{"formula": "AlGa7Sb4As4", "sg": "Pm, No. 6", "xc": "G0W0 from r2SCAN, with spin-orbit coupling where it matters, at 300 K", "density-of-states mass of the holes by G0W0 [mₑ]": 0.27}
{"formula": "TiTaB2", "sg": "Pmmm", "xc": "r2SCAN meta-GGA", "net moment [μB/atom]": 0.00}
{"formula": "PdHgCs2F6", "sg": "Fm-3m, No. 225", "case": "(210) surface, another cut", "xc": "r2SCAN meta-GGA", "remark": "perhaps lowered by a distortion", "surface energy [J/m2]": 0.51}
{"formula": "Nb2Hf2Ba3KO12", "sg": "R-3m, No. 166", "case": "(10-11) surface", "xc": "r2SCAN+rVV10", "surface energy [J/m2]": 1.65}
{"formula": "Zr7Mg2O16", "sg": "P-1, No. 2", "xc": "r2SCAN meta-GGA", "net moment [μB/atom]": 0.00}
{"formula": "OsW2N", "sg": "P6_3/mmc, No. 194", "case": "(0001) surface", "xc": "r2SCAN meta-GGA", "surface energy [J/m2]": 2.26}
{"formula": "CdGeTe2", "sg": "Pnma, No. 62", "xc": "r2SCAN+rVV10", "shear modulus [GPa]": 13, "Young's modulus [GPa]": 33}
{"formula": "β-sulfur(VI) oxide", "sg": "P2_1/c, No. 14", "xc": "HSE06 hybrid DFT", "computed band gap [eV]": 7.09}